Simulation summary

## Al5GaInSb7 (R3m)
PBEsol results
remark: doubtful: the gap is so narrow that the bands may be inverted
reciprocal of the direction-averaged inverse hole effective mass: 0.160 m₀

## H4MnAs3NS6 (R3), +2.25% biaxial strain in the (0001) plane
r²SCAN results
remark: doubtful
reciprocal of the direction-averaged inverse hole effective mass: 2.256 m₀

## Sr2CdO3 (I4/mmm)
MS2 results
remark: doubtful
reciprocal of the direction-averaged inverse hole effective mass: 1.421 m₀

## Mg3TeSe2 (Immm)
r²SCAN results
reciprocal of the direction-averaged inverse hole effective mass: 0.489 m₀
optical transition energy (median): 5.756 eV

## AlKSe2 (I4/mcm), +2.4% biaxial strain in the (001) plane, other dimensions held
revTPSS results
remark: doubtful
reciprocal of the direction-averaged inverse hole effective mass: 1.273 m₀

## ZrTiPt2Si2 (R3m)
OFR2 results
reciprocal of the direction-averaged inverse hole effective mass: 0.606 m₀

## HfCa6S8 (Fm-3m), +1.5% uniaxial strain along [111]
WC results
reciprocal of the direction-averaged inverse hole effective mass: 0.627 m₀

## La2WO6 (Pmn21), -0.75% biaxial strain in the (001) plane
PBEsol results
reciprocal of the direction-averaged inverse hole effective mass: 2.337 m₀
strain energy per atom: 1.095 meV atom⁻¹
⟨σ_∥⟩ (tension positive): -1.589 GPa

## HgZnCdMgTe4 (Pmm2)
AM05 results
reciprocal of the direction-averaged inverse hole effective mass: 0.178 m₀

## lithium orthovanadate (P2/c)
LDA results
reciprocal of the direction-averaged inverse hole effective mass: 1.372 m₀

## Ba3ZnAs2O (P4/mmm), at 0.5 GPa
GLLB-SC results
reciprocal of the direction-averaged inverse hole effective mass: 0.376 m₀

## C7H4NiO2S7 (C2/c), at 1 GPa
r2SCAN+D3(BJ) results
remark: doubtful
reciprocal of the direction-averaged inverse hole effective mass: 5.186 m₀

## CdAgSbS4 (I-4), on the lattice of AgCdPS4
r2SCAN+D3(BJ) results
reciprocal of the direction-averaged inverse hole effective mass: 0.948 m₀

## Be3MgSe4 (P-43m), +3% biaxial strain in the (001) plane
r²SCAN results
reciprocal of the direction-averaged inverse hole effective mass: 0.473 m₀
strain energy per atom: 10.96 meV atom⁻¹
⟨σ_∥⟩ (tension positive): 2.944 GPa

## C14H12O8S4 (P-1)
r2SCAN+D3(BJ) results
reciprocal of the direction-averaged inverse hole effective mass: 2.154 m₀

## AuNa2K3O2Te (P-4m2), +2% biaxial strain in the (001) plane
r2SCAN+D4 results
reciprocal of the direction-averaged inverse hole effective mass: 1.622 m₀
strain energy per atom: 3.626 meV atom⁻¹
⟨σ_∥⟩ (tension positive): 1.051 GPa

## TiBi2SrO6 (R3), at 6 GPa
PBEsol results
reciprocal of the direction-averaged inverse hole effective mass: 2.371 m₀

## AlInPAs (Pmm2), at 3 GPa
PBEsol results
reciprocal of the direction-averaged inverse hole effective mass: 0.202 m₀

## HP1-SiS2 (P21/c), -1.2% uniaxial strain along [001]
GLLB-SC results
reciprocal of the direction-averaged inverse hole effective mass: 1.642 m₀

## Na2LaSbTe3S (Pm)
r²SCAN results
reciprocal of the direction-averaged inverse hole effective mass: 0.494 m₀

## C5H4F2OS2 (C2/c), +1.5% biaxial strain in the (100) plane, other dimensions held
rVV10 results
remark: doubtful
reciprocal of the direction-averaged inverse hole effective mass: 3.329 m₀

## Sr2Ba2Se3Te (I4/mmm)
GLLB-SC results
remark: doubtful
reciprocal of the direction-averaged inverse hole effective mass: 0.492 m₀

## PtRbO6I (P-31c)
PBEsol results
remark: doubtful
reciprocal of the direction-averaged inverse hole effective mass: 4.468 m₀

## silica (P2_12_12_1)
PBEsol results
reciprocal of the direction-averaged inverse hole effective mass: 1.789 m₀

## IrMgKCl6 (P312), on the lattice of RbMgIrCl6
optB88-vdW results
remark: doubtful
reciprocal of the direction-averaged inverse hole effective mass: 3.468 m₀

## ytterbium oxysulfide (P-3m1), at 6 GPa
PBEsol results
remark: 4f levels left out
reciprocal of the direction-averaged inverse hole effective mass: 0.858 m₀

## SnZrCa2O6 (Pmm2), on the lattice of Pb2ZrSnO6
r2SCAN+rVV10 results
remark: doubtful
reciprocal of the direction-averaged inverse hole effective mass: 1.619 m₀

## CaIrO3-type magnesium metagermanate, at 2 GPa
SCAN+rVV10 results
reciprocal of the direction-averaged inverse hole effective mass: 1.654 m₀

## TaAg3SSe3 (R3m), +2% biaxial strain in the (11-20) plane
r²SCAN results
reciprocal of the direction-averaged inverse hole effective mass: 0.724 m₀
strain energy per atom: 2.586 meV atom⁻¹
⟨σ_∥⟩ (tension positive): 0.712 GPa

## C3H6N8 (P-1)
rVV10 results
remark: doubtful: the cell isn't fully relaxed
reciprocal of the direction-averaged inverse hole effective mass: 2.574 m₀

## PbO2 (I4/m)
r²SCAN results
remark: doubtful
reciprocal of the direction-averaged inverse hole effective mass: 5.337 m₀

## PbF4 (C2/c)
r²SCAN results
remark: doubtful
reciprocal of the direction-averaged inverse hole effective mass: 2.777 m₀